Calculated properties

formula	space group	case	theory	remark	result	expt.
SnSb	F-43m	-	vdW-DF-cx	doubtful	energy relative to the P6/mmm structure 243.4 meV/atom	-
monoclinic HfPtSe4	P2/m, monoclinic	-	HSE	-	calculated band gap 0.5 eV	-
tetragonal Fe2Co3Ni3	P-4m2, tetragonal	-	PET-OMat-S (machine-learned potential)	-	shear modulus (Hill average) 87.11 GPa; Young's modulus (Hill average) 224.2 GPa; elastic constant C11 235.8 GPa; elastic constant C12 135.6 GPa; elastic constant C13 149.4 GPa; elastic constant C33 237.7 GPa	-
zinc-blende Si0.5Ge0.5	F-43m, cubic	-	r²SCAN	-	calculated smallest direct gap 2.056 eV	-
cubic mercuric sulfate	F-43m, cubic	at 6 GPa	GGA-PBE	-	hole mass (harmonic mean over directions) 4.870 m_e	-
trigonal GaAl5N6	P31m, trigonal	-1% biaxial strain in the (11-20) plane	GGA-PBE	without LO-TO splitting	highest zone-center phonon frequency 723 cm-1	-
Zr3Ta3C4	P3m1	-	GGA-PBEsol	-	volume 14 Å³/atom	-
rhombohedral GaVGe2	R3m, rhombohedral	at 3 GPa	PBE+D3(BJ)	-	lattice constant a 2.787 Å; lattice constant c 28.14 Å; density 6.999 g/cm³; mean distance to the nearest neighbour 2.682 Å; shortest distance from Ge to its first shell of neighbours 2.652 Å; longest distance from Ge to its first shell of neighbours 3.157 Å	-
trigonal titanium dioxide	P3_221, trigonal	on the lattice of GeO2	GLLB-SC	doubtful	mean electron effective mass 3.87 m_e	unstrained TiO2 (anatase, I41/amd): electron mass = 1 m_e (approximate)
orthorhombic ordered Sn0.4Ge0.3Si0.3	Imm2, orthorhombic	+0.75% uniaxial strain along [001]	r²SCAN	-	calculated band gap 0.0 eV	-
monoclinic ordered In0.5Ga0.375Al0.125N	Pm, monoclinic	-	GGA-PBE	-	lattice constant a 8.007 Å; lattice constant b 3.369 Å; lattice constant c 8.099 Å; density 6.148 g/cm³; mean distance to the nearest neighbour 2.018 Å; β of the conventional cell 93.52 °	-
TaSbV2O10	Pm	-	GGA-PBE	-	formation energy -2.1 eV/atom	-